[DFT-r2SCAN] C15 TiBe2: D(EF) = 0.34 per eV per atom
[DFT-r2SCAN] Ba2CuAu3Ge4 [#115]: D(EF) = 0.40 per eV per atom
[DFT-r2SCAN] LiCaSi2 [#62]: D(EF) = 0.35 per eV per atom
[r2SCAN+U] CuRh3O6 [#65]: D(EF) = 0.43 per eV per atom
[DFT-r2SCAN] La8Ag [#139]: D(EF) = 1.37 per eV per atom
[DFT-r2SCAN] Ti6PtZn [Pm-3]: D(EF) = 1.04 per eV per atom
[DFT-r2SCAN] La3Zn2Al [P-3m1]: D(EF) = 1.06 per eV per atom
[DFT-r2SCAN] Sr3Zn2Ga2 [#12]: D(EF) = 0.65 per eV per atom
[DFT-r2SCAN] Ca5CdPb3 [#193]: D(EF) = 0.67 per eV per atom
[DFT-r2SCAN] Ti4SnC2 [R-3m]: D(EF) = 0.46 per eV per atom
[DFT-r2SCAN] BaSrPt2 [P-6m2]: D(EF) = 0.23 per eV per atom
[DFT-r2SCAN] Nb14WMn [#123]: D(EF) = 1.04 per eV per atom
[DFT-r2SCAN] La3Pd2CuIn3 [#189]: D(EF) = 0.62 per eV per atom
[DFT-r2SCAN] Cu4As [#87]: D(EF) = 0.30 per eV per atom
[r2SCAN+rVV10] Y2SnBi [#63]: D(EF) = 0.35 per eV per atom
[DFT-r2SCAN] BaRuZn2Ga [P4/mmm]: D(EF) = 0.36 per eV per atom
[DFT-r2SCAN] Ba3Pd2Sn7 [#65]: D(EF) = 0.55 per eV per atom
[DFT-r2SCAN] Sr2Au5Sn3 [#72]: D(EF) = 0.37 per eV per atom
[r2SCAN+rVV10] Ba2YSe3 [C2/m]: D(EF) = 0.32 per eV per atom
[DFT-r2SCAN] Cu8In3Sn [R3m]: D(EF) = 0.19 per eV per atom
[DFT-r2SCAN] Zr2FeIr3 [R-3m]: D(EF) = 0.71 per eV per atom
[DFT-r2SCAN] Mg2RhAg [#123]: D(EF) = 0.30 per eV per atom
[DFT-r2SCAN] LaCH [#12]: D(EF) = 0.30 per eV per atom
[DFT-r2SCAN] Y3Pd2Au [#123]: D(EF) = 0.61 per eV per atom
[DFT-r2SCAN] filled skutterudite YbCo4P12: D(EF) = 0.47 per eV per atom
[DFT-r2SCAN] Nb8PdGe2Sb4 [I-42m]: D(EF) = 0.52 per eV per atom
[DFT-r2SCAN] Y4InSnN [#63]: D(EF) = 0.10 per eV per atom
[DFT-r2SCAN] V2NiPd6 [Fmmm]: D(EF) = 0.70 per eV per atom
[DFT-r2SCAN] MnPd5Al2 [#139]: D(EF) = 0.33 per eV per atom
[r2SCAN+rVV10] PtSe4 [#14]: D(EF) = 0.21 per eV per atom
[DFT-r2SCAN] Ca2Pd3AgSb4 [P-4m2]: D(EF) = 0.31 per eV per atom
[DFT-r2SCAN] MnAuSn2 [#164]: D(EF) = 0.36 per eV per atom